DFT (PBEsol) gives Se substituting for O (site 1 of 2) in SiO2 (Ibam) (2.08% Se) (remark: doubtful: the cell isn't fully relaxed) a calculated widest gap in the density of states around EF of 4.003 eV and a calculated energy gap between occupied and unoccupied states of 4.003 eV. Experiment gives undoped SiO2 (phase not stated) a band gap of 9.0 eV (indirect).
HSE06 hybrid DFT predicts that a Ga_Zn center in ZnCd3S3Te (P3m1) (1 out of 4) (remark: doubtful) has a M_tot per cell of 0.500 μB and a largest single-site spin moment (m_max) of 0.168 μB.
HSE06 hybrid DFT gives InAlGaNAs2 (P1) (remark: doubtful: it includes the strain energy of another functional's geometry) an energy relative to the composition-weighted average of InAl2NAs2 and InGa2NAs2 in their Cm forms of 11.55 meV per atom.
HSE06 hybrid DFT gives a Pt_Ir center (13-fold site) in Ir6MnTi5 (Immm) (1 out of 12) a DOS near EF (about ±0.4 eV) of 0.325 states/eV per atom, a spin polarization ratio near the Fermi energy of 5.48 %, a M_tot per cell of 7.336 μB and a largest single-site spin moment (m_max) of 4.290 μB.
DFT-LDA gives a Li_i[0] center in MnSrCs2Br6 (P-3m1) (supercell size: 30 atoms) a M_tot per cell of 14 μB and a largest single-site spin moment (m_max) of 4.404 μB.
r2SCAN meta-GGA predicts that a Vac_Ir[0] center (site 3 of 3) in PtIr3Mo2W2 (Pmm2) (32-atom host supercell, chemical potentials taken from the elemental phases) has a defect formation energy of 3.65 eV.
rev-vdW-DF2 predicts that a sheet of AsSeCl (P3m1) (1 layer) (remark: doubtful) has an ionization potential (IP) of 5.88 eV.
r2SCAN meta-GGA gives a (110)-oriented surface of CuNi8 (I4/mmm) (slab thickness = 10.4 Å) a net magnetization of 0.65 Bohr magnetons per atom.
DFT (PBEsol) predicts that SnGe4 (Imma) has a DOS near EF (about ±0.4 eV) of 0.079 states/eV per atom.
DFT (PBEsol) predicts that VHf6Sb2 (P-62m) has a Debye temperature derived from elastic moduli of 234.4 K.
r2SCAN meta-GGA predicts that AlZn2AgLa4 (C2/m) has a volume of 27.2 A^3/atom.
DFT (PBEsol) gives AlTa2ZrC4 (P1) a calculated band gap of 0.00 eV.
optB88-vdW gives Y5Sb3 (P63/mcm) a DOS near EF (about ±0.4 eV) of 0.800 states/eV per atom.
HSE06 hybrid DFT gives Zr substituting for Sr in SrPdAgSi2 (I-4m2) (1 in 5) a substitution energy E_sub of 0.02 eV.
MACE-MPA-0 (machine-learned potential) predicts that Mn3Si4 (I4/mmm) has a bulk modulus B of 156 GPa.
optB88-vdW gives a Vac_Ta[0] center (next to 8 Ta) in Nb3Ta10 (P-1) (supercell size: 26 atoms) a DOS near EF (about ±0.4 eV) of 1.264 states/eV per atom.